Simulation summary

compound	case	theory	remark	result
the gas-phase reaction RuCp(dmpd) + H2 → RuCpH + Hdmpd	dmpd: 2,4-dimethylpentadienyl	PBE0-D3(BJ)	-	magnitude of the transition state's imaginary frequency 1648 cm-1; H-H distance in the transition state (breaking bond) 1.032 Å; Ru-C distance in the transition state (breaking bond) 3.429 Å; C-H distance in the transition state (forming bond) 1.457 Å; Ru-H distance in the transition state (forming bond) 1.708 Å
oxygen vacancy in amorphous InGaZnO₄ (cooling rate 270 K/ps)	168-atom sample no. 8, Fermi level at the conduction band minimum, against ½O2	HSE06 (relaxed in HSE06)	a learned potential made the glass; not checked against measurements; corrected for the glass's own relaxation	lowest formation energy plus long-range migration barrier (charge +2) 3.68 eV
the gas-phase reaction Ru(cyclo[CHCHCHCHN])(EtCp) + Si(NH2)4 → Ru(EtCp)(NH2) + Si(NH2)3(cyclo[NCHCHCHCH])	second reactant: a molecular model of an amino group; surface modeled: silicon nitride	ωB97X-D3(BJ)	-	transition-state entropy at 298 K and 1 bar (relative to the separated reactants, singlet path, step 1 of 2) -181.7 J/(mol K); zero-point contribution to the transition-state enthalpy (relative to the separated reactants, singlet path, step 1 of 2) 3.2 kJ/mol
amorphous In-Zn-O with In:Zn = 2:1	O atom (bonded to 2 In and 2 Zn; 3.80 Å from the defect) at interstitial H (charge -1; as a hydroxyl; nearest metals Zn at 2.5 Å, Zn at 2.6 Å, In at 2.6 Å, In at 2.6 Å and In at 2.8 Å)	DFT-r2SCAN	not checked against measurements; a learned potential made the glass; it may ionize in a larger cell; metals trap two of the electrons, and in HSE06 such forms are almost never as stable as charge +1; includes a lasting rearrangement of the glass; without the cell's charged background, about 0.2 eV higher per unit of positive charge; with the core hole its sign may differ	initial-state O 1s binding-energy shift (relative to its element's mean in the defect-free film) -0.19 eV; initial-state O 1s binding-energy shift (relative to the same atom without the defect) -0.07 eV
unsupported 8-cation-layer HfO₂ (011) slab cleaved from the monoclinic P21/c phase	with 1 HCl taken up on each face per 37 Å² cell	r2SCAN+rVV10	not checked against measurements	mean cation Bader charge in cation layer 1 (counted from the surface, mean of both faces) 2.62 e; mean cation Bader charge in cation layer 2 (counted from the surface, mean of both faces) 2.65 e; mean cation Bader charge in cation layer 3 (counted from the surface, mean of both faces) 2.65 e; mean cation Bader charge in cation layer 4 (counted from the surface, mean of both faces) 2.65 e
gas-phase dissociation ScMe → Sc + CH3	-	r2SCAN-D4//ωB97X-D3(BJ)	not checked against measurements	bond dissociation energy at 0 K 2.46 eV
SiH₂Cl adsorbed on the Ti-precovered Si-terminated C54-TiSi₂(111) surface (17.6 Ti/nm²)	1.36 nm² cell	rev-vdW-DF2	this method missed its lab check on clean surfaces; the program warned about an electronic state; an adsorbed state may be short-lived	formation energy (against SiH4(g), HCl(g) and H2(g)) -3.48 eV; change in adsorption energy from the clean surface (positive if weaker) -2.13 eV
isolated Ir(ads) on biaxially strained W(110) (ε = −3%, compressive)	-	RPBE	not checked against measurements	hopping diffusion barrier in the easiest direction 0.886 eV